DFT results

- CaBaP$_{2}$ in R-3m: r2SCAN volume 29.3 Å³ per atom
- Ti$_{2}$LiSi$_{2}$ in P4/mbm: r2SCAN volume 15.0 Å³ per atom